Computed values

r2SCAN meta-GGA gives neutral O in an interstitial position (O_{i}) in hexagonal BiPt2Sb in No. 187 (32 atoms per supercell, pure elements as reference) an E_f of -0.12 eV.

HSE06 hybrid DFT gives orthorhombic ordered K0.5Na2.5As in No. 71 a calculated band gap E_g of 0.28 eV.

DFT (PBEsol) gives the (110) facet of triclinic GaZn3Sr3 in No. 2 (thickness t = 8.4 Å) a density of states within about 0.2 eV of the Fermi energy of 0.746 states/eV per atom.

r2SCAN+rVV10 gives a neutral missing Si atom (VSi) in orthorhombic NiCo3SiGe in No. 31 (24-atom supercell) a density of states within about 0.4 eV of the Fermi energy of 0.651 states/eV per atom, a DOS spin polarization near E_F of -41.90 %, a net spin magnetic moment per cell of 15.41 μB and a maximum local spin moment of 1.674 μB.

r2SCAN meta-GGA gives Ni2P2O7 in C2/m (remark: not the ground state) a calculated band gap E_g of 2.58 eV.

r2SCAN meta-GGA predicts that a Cu-for-Sn substitution (CuSn) in tetragonal perovskite TiSnO3 in No. 99 (1/8 substitution) has a lattice parameter a of 3.807 Å, a lattice parameter c of 4.563 Å, a mean distance between the dopant and its 4 nearest neighbours of 1.939 Å and a relative variation of the volume per atom of -0.232 %.

HSE06 hybrid DFT predicts that a neutral C vacancy (site 2 of 3) in ZrTi5C6 in P-3m1 (48-atom cell) has a density of states within about 0.4 eV of the Fermi energy of 0.137 states/eV per atom.

HSE03 predicts that tetragonal SmOBr in No. 129 (remark: doubtful) has a calculated band gap E_g of 3.02 eV.